When gaseous Hf(OMe)4(SMe2)⁻ (doublet, in loosely held pieces, anion of: (dimethyl sulfide)tetramethoxohafnium) is calculated with ωB97X-D3(BJ), the charge on the Hf atom from Hirshfeld population analysis (HPA) is 0.70 e and the Hirshfeld spin population ρ_spin(Hf) is 0.03.